## amorphous Al2O3 with 7.2 OH per 100 Å² of surface, reaction C6H6N* + H2O → aniline + OH* at a full inhibitor layer of aniline (bound by aniline + OH* → C6H6N* + H2O; 4.5 per nm²), supercell area 1.11 nm², p_gas = 10 Pa
transition-state theory on ωB97M-V//r2SCAN+rVV10 results
remark: r2SCAN+rVV10 missed its lab check on layers' densities and losses; a higher saddle may lie on the way; one patch of a glass that a learned potential made; the loss may only thin the layer; the slab has a lower form
log10 of the net rate per site in s⁻¹ at 150 °C, ignoring competing reactions: -4.9
log10 of the net rate per site in s⁻¹ at 250 °C, ignoring competing reactions: -3.8
log10 of the net rate per site in s⁻¹ at 350 °C, ignoring competing reactions: -3.1
log10 of the net rate per site in s⁻¹ at 450 °C, ignoring competing reactions: -2.5

## gas-phase reaction Zr(CH3O)(MeCp)2(CH3) → Zr(cyclo[C(CH2)CHCHCHCH])(MeCp)(CH3) + CH3OH
ωB97M-V//PBE0-D3(BJ) results
remark: not checked against measurements
Δ_rH(298 K): 228.4 kJ/mol

## gaseous Bi(OMe)3, name: trimethoxobismuth
ωB97X-D3(BJ) results
Bi partial atomic charge (Hirshfeld): 0.73 e
partial charge on each coordinated methoxy group in the Hirshfeld scheme: -0.24 e

## one gallium atom on a suspended hexagonal BN single layer with a four-atom nanopore centred on a missing N site, its three neighbours also missing, where the adatom comes to rest
r2SCAN+rVV10 results
q_Bader(Ga): 1.57 e
site-projected moment of Ga (Hirshfeld scheme): 0.00 μB
total spin moment of the cell: 1 μB
closest Ga–N distance: 1.81 Å

## cubic BAs (space group F-43m), P on B's site, charge +2, no free-carrier scattering, 1e20 defects/cm³
PBEsol (partly with r2SCAN force constants) + T-matrix and Boltzmann transport results
remark: the same calculation in r2SCAN missed its lab check on dopants that give free carriers; from a small supercell, whose images affect the defect strongly
k_L (T = 300 K, boundary scattering length 20 nm): 20.5 W/m·K
k_L (T = 300 K, boundary scattering length 100 nm): 65.2 W/m·K
k_L (T = 300 K, boundary scattering length 1000 nm): 166 W/m·K

## a free-standing (110) film of 10 cation layers cut from rock salt (Fm-3m) MgO, 2×2 cell, with 2 HCl taken up on each face per 50 Å² cell
r2SCAN+rVV10 results
remark: not checked against measurements; sensitive to the arrangement of H
absolute electrostatic potential energy difference between the vacuum regions on either side of the slab: 0.00 eV
change in ionization potential relative to the bare film (from the bulk VBM, averaged over both surfaces): 2.17 eV

## gas-phase DEA channel TaCl4(OAc) + e⁻ → TaCl4 + OAc⁻
r2SCAN-D4//ωB97X-D3(BJ) results
remark: not checked against measurements
thermochemical reaction threshold ΔE(0 K): 1.26 eV

## gas-phase fragmentation of the MoO2HCl⁻ anion to O⁻ and neutral Mo(O)HCl
ωB97M-V//ωB97X-D3(BJ) results
remark: not checked against measurements; unsure, as CCSD(T) disagrees
ΔE of dissociation at 0 K: 7.15 eV

## the aqueous cleavage of the Ge-O bond of Ge(OH)3-OGeH3 (a cluster model of GeO2) by H3PO4, 3 further explicit waters, etchant at 1 mol/L, associative path
ωB97M-V/SMD//B3LYP-D4 results
remark: this method missed its lab check
activation free energy at 25 °C (largest rise from the reactants or any earlier minimum): 34.2 kJ/mol
log₁₀(k_TST/s⁻¹) per bond (25 °C, [etchant] = 1 M): 6.8
log_10 of the per-bond second-order Eyring rate constant (M⁻¹ s⁻¹) at 25 °C in the dilute limit: 6.8

## low-density a-InGaZnO4 (ρ = 5.53 g/cm³), O atom (bonded to 2 Ga and 1 Zn at 1.87 to 1.99 Å), non-defective cell, melt-quench realization 4
r2SCAN results
remark: such values missed their lab check; a learned potential made the glass
electric quadrupole coupling constant C_Q of the O-17 nucleus: 3.73 MHz
η_Q: 0.69

## amorphous In-Ga-Zn-O (In:Ga:Zn = 3:1:2), Zn atom (with a share of the trapped electrons; neighbours O at 1.98, 1.99 and 2.04 Å; nearest metal Ga at 2.42 Å; 2.37 Å from the defect) at interstitial H (charge -1; as a hydroxyl; nearest metals Zn at 2.4 Å, Zn at 2.4 Å, Zn at 2.5 Å, In at 2.8 Å and In at 2.9 Å)
LAK ΔSCF on r2SCAN geometries results
remark: not checked against measurements; a learned potential made the glass; metals trap two of the electrons, and in HSE06 such forms are almost never as stable as charge +1; without the cell's charged background, about 0.2 eV higher per unit of positive charge
core-electron binding energy shift ΔCEBE of Zn 2p from the Zn mean in the defect-free film: -0.21 eV

## adsorbed Cu3 cluster on otherwise adsorbate-free wurtzite ZnO(10-10), lowest-energy isomer identified, without surface reaction
r2SCAN+rVV10 results
remark: this method missed its lab check
island binding energy per atom with respect to well-separated adatoms (> 0 if bound): 0.71 eV
energy to remove one atom from the cluster as an isolated adatom: 1.01 eV
excess energy per atom relative to the bulk metal: 1.32 eV
cluster binding energy per atom with respect to atoms in vacuum (> 0 if bound): 2.82 eV

## oxidative attack of the aqueous HO2⁻ ion on the Si–Ge bond of Si(OSiH3)(GeH3)2-GeH3 (a model cluster for SiGe covered by its native oxide), with 3 extra water molecules treated explicitly, 1 mol L⁻¹ etchant, oxidation via a multistep mechanism
PBE0-D3(BJ)/SMD//B3LYP-D4 results
remark: this method missed its lab check
ΔG_RC relative to isolated reactants (T = 25 °C): 25.1 kJ/mol
G(adduct intermediate) − G(separated reactants) at 25 °C: 8.2 kJ/mol
ΔG(isolated reactants → TS2) at 25 °C (Ge-O formation, Si-Ge and O-O cleavage and H transfer in TS2): 13.1 kJ/mol
product-complex free energy at 25 °C, referenced to the free reactants: -427.8 kJ/mol

## otherwise bromine-terminated Si(001) 2x1 surface, reaction SiHCl3(g) → SiHCl2* + Cl* (dissociative adsorption) at the two atoms of one dimer (bare Si and bare Si), periodic surface cell, 2.36 nm²
transition-state theory on rev-vdW-DF2//r2SCAN+rVV10 results
remark: r2SCAN+rVV10 missed its lab check on barriers
log10 of the surface reaction rate constant in s⁻¹, starting from the adsorbed state, at 800 °C: 10.6
log10 of the surface reaction rate constant in s⁻¹, starting from the adsorbed state, at 1000 °C: 10.8

## 8-formula-unit anatase TiO2 supercell with 1 Ce substituted for Ti, stress-free, space group Cmm2
r2SCAN+rVV10 results
remark: not checked against measurements; functionals give different space groups
computed VBM–CBM gap: 1.96 eV

## the reaction CHCHCCHCH* → CHCHCCH* + CH* on Cu(111)
rev-vdW-DF2 results
remark: not checked against measurements
reaction energy for separately adsorbed reactants and products: 1.51 eV

## t-phase Hf0.5Zr0.5O2 (P42/nmc) with 12.5% La (cation-site basis) and 3.12% compensating O vacancies (O-site basis), epitaxially strained to the (111) plane of the polar phase at -2% biaxial strain, in its own lowest-energy orientation, single Hf14Zr14La4O62 SQS
r2SCAN results
remark: not checked against measurements; the tetragonal cell is distorted, and is tetragonal only on average
shortest edge length of the pseudo-cubic unit cell: 5.164 Å
intermediate edge length of the pseudocubic cell: 5.180 Å
longest edge of the pseudocubic cell: 5.182 Å

## V7Al45 (space group C2/m)
rev-vdW-DF2 results
formation energy from the elements: -0.16 eV/atom

## OH-covered 4H-SiC(0001) (one OH on each outermost Si), etch step (*C)3Si(OH) + HBr(g) → (*C)2SiBr(OH) + *CH (HBr breaking the Si-C back bond), supercell cross-section 0.98 nm²
transition-state theory on rev-vdW-DF2//r2SCAN+rVV10 results
remark: r2SCAN+rVV10 missed its lab check on barriers; on the hexagonally stacked one of this polytype's two terraces
log₁₀ of the barrier-crossing rate (s⁻¹ per free site) from the gas phase at 25 °C and 1 Torr: -55.8
log₁₀ of the barrier-crossing rate (s⁻¹ per free site) from the gas phase at 250 °C and 1 Torr: -31.0
log₁₀ of the barrier-crossing rate (s⁻¹ per free site) from the gas phase at 600 °C and 1 Torr: -17.8
log10 k (k in s⁻¹, reaction from the adsorbed state, 25 °C): -50.2
log10 k (k in s⁻¹, reaction from the adsorbed state, 250 °C): -23.6
log10 k (k in s⁻¹, reaction from the adsorbed state, 600 °C): -9.5

## the reaction AlHCl* → AlCl* + H* on Al-terminated RuAl(100)
RPBE//rev-vdW-DF2 results
transition-state energy relative to the adsorbed reactant: 0.88 eV

## reaction of adsorbed TiCl4 with adsorbed AlH2 to give adsorbed AlH2Cl and adsorbed TiCl3 on Al-terminated γ-TiAl(110)
harmonic transition-state theory on optB88-vdW//rev-vdW-DF2 results
remark: the same calculation in rev-vdW-DF2 missed its lab check on barriers
log10 k_fwd (s⁻¹ per site, unit coverages) at 200 °C: 8.7
log10 k_fwd (s⁻¹ per site, unit coverages) at 300 °C: 9.4
log10 k_fwd (s⁻¹ per site, unit coverages) at 400 °C: 9.9

## adsorbed antimony atom on a freestanding β-Sb monolayer
dielectric-dependent range-separated hybrid r2SCAN results
remark: such values missed their lab check
E(+1/0) - E_VBM: 0.12 eV
E_CBM - E(+1/0): 2.40 eV
vacuum-aligned ε(+1/0): -5.50 eV
E(0/−1) - E_VBM: 1.75 eV
E_CBM - E(0/−1): 0.78 eV
vacuum-aligned ε(0/-1): -3.88 eV

## process BaCl(g) + e⁻ → Ba(g) + Cl⁺(g) + 2e⁻
ωB97M-V//ωB97X-D3(BJ) results
remark: not checked against measurements
thermochemical reaction threshold ΔE(0 K): 17.53 eV

## amorphous In-Ga-Zn oxide (In:Ga:Zn = 1:2:1), Ga atom (with a share of the trapped electrons; neighbours O at 1.89, 1.94 and 1.95 Å; nearest metal In at 2.81 Å; 1.81 Å from the defect) at an O vacancy holding one H (charge -1; as H on metal; the missing O was bonded to 1 In, 2 Ga and 1 Zn; nearest metals Ga at 1.8 Å, In at 2.0 Å, In at 2.2 Å, Zn at 2.5 Å and In at 3.2 Å)
HSE06 on r2SCAN geometries results
remark: such values missed their lab check; a learned potential made the glass; the structure isn't a minimum in HSE06; metals trap two of the electrons, and in HSE06 such forms are almost never as stable as charge +1
⁷¹Ga quadrupole coupling C_Q (eQV_zz/h): -18.8 MHz
η_Q: 0.55

## aqueous cleavage of the Si-Si bond of SiH2-SiH2 in the ring SiH2(SiH2)5 (a cluster model of amorphous silicon) by water, associative reaction in pure water with 3 more waters included explicitly
ωB97M-V/SMD//B3LYP-D4 results
remark: this method missed its lab check
activation free energy at 25 °C (largest rise from the reactants or any earlier minimum): 130.2 kJ/mol
log10 of the reaction rate per bond in 1/s from the Eyring equation for pure water at 25 °C: -10.0

## In-Ga-O in the amorphous phase (In:Ga at. ratio 1:5), In atom (neighbours O at 2.09, 2.12, 2.17, 2.22, 2.24 and 2.32 Å; nearest metal Ga at 3.21 Å; 3.74 Å from the defect) at an O vacancy holding one H (charge 0; as H on metal; the missing O was bonded to 1 In and 2 Ga; nearest metals In at 1.9 Å, Ga at 2.0 Å, Ga at 2.3 Å, Ga at 3.2 Å and Ga at 3.6 Å)
r2SCAN results
remark: not checked against measurements; a learned potential made the glass; this method's Ga and In couplings were 30 to 70% too small in two measured radicals; the isotropic part lacks core polarization; this form is never the stable one in HSE06
isotropic ¹¹⁵In HFCC: -22.6 MHz
¹¹⁵In hyperfine coupling tensor principal component (smallest in magnitude): -22.2 MHz
¹¹⁵In hyperfine interaction along the principal axis of second-strongest coupling: -22.5 MHz
¹¹⁵In HFCC (largest-magnitude principal component): -23.1 MHz

## reaction of adsorbed NH with adsorbed O to give adsorbed OH and adsorbed N on the Si-terminated (111) surface of NiSi2
r2SCAN+rVV10//rev-vdW-DF2 results
remark: not checked against measurements
reaction energy for separately adsorbed reactants and products: -0.10 eV

## CuAu-I Ga0.5Al0.5As, point defect Ru(Al), alloy with ordered site occupancies
r2SCAN results
remark: this charge state isn't settled
nearest-neighbour distance d_NN of Ru (neighbour: As), charge -1: 2.39 Å
off-center distance of the Ru dopant, charge state -1: 0.02 Å

## bare β-Si3N4(0001), etch step COF2(g) → COF (on 1 N and 1 Si) + F (on 1 Si) (COF2 breaking its C-F bond), 1.50 nm² cell
r2SCAN+rVV10 results
remark: the path starts from an adduct; the surface is metastable, as it has a lower form
zero-point energy correction to the adsorption energy prior to reaction: 0.07 eV

## alpha-quartz SiO2 (space group P3221), F on O's site next to interstitial H, charge -1, spin 1/2, about C1 symmetry, nucleus: O with 2 Si at 1.59 to 1.71 Å, 3.02 Å from the atom with the most spin
r2SCAN on HSE06 geometries results
remark: this charge is never the stable one; in a test radical the isotropic part was over 25% off the all-electron value
isotropic part of the ¹⁷O hyperfine tensor: -13.5 MHz
anisotropic ¹⁷O hyperfine coupling constant b (A∥ = a + 2b): -3.41 MHz

## gaseous BiBr, name: bismuth monobromide
ωB97M-V//ωB97X-D3(BJ) results
weight of Bi-centered 6p orbitals in the vertical-ionization hole orbital: 86 %
weight of Br-centered 4p orbitals in the vertical-ionization hole orbital: 12 %
r.m.s. radius of the orbital that loses an electron on vertical ionisation: 1.9 Å

## Cl-covered Si0.5Ge0.5(100)-(2×1) in which both atoms of every dimer carry one Cl each, reaction SiH3Me → SiH2Me* + H* (SiH3Me = methylsilane), simulation cell cross-section 1.22 nm²
HSE06-D3(BJ)//r2SCAN+rVV10 results
remark: not checked against measurements; one random arrangement of the alloy
reaction energy to the adsorbed products, relative to the separated reactants: 0.22 eV